First-principles data

According to DFT-r2SCAN, CaScPu2O8 (space group Pmmn) has an electron mass (along a) of 14 m_e, an electron mass (along c) of 15 m_e and an electron mass (along b) of 34 m_e.
According to r²SCAN+rVV10, C13H13O5PW (space group P-1) has an electron effective mass of 5.40 electron masses.
At the DFT-HSE06 level, AgRuCl4 (silver ruthenium chloride) (space group P-1) shows a theoretical least direct gap of 1.64 eV.
According to DFT-r2SCAN, Nb2RuSi2 (niobium ruthenium silicide) (space group C2/m) has a states at the Fermi level per eV per atom of its element (Nb 4d) of 0.59, a states at the Fermi level per eV per atom of its element (Ru 4d) of 0.48 and a states at the Fermi level per eV per atom of its element (Si 3p) of 0.086.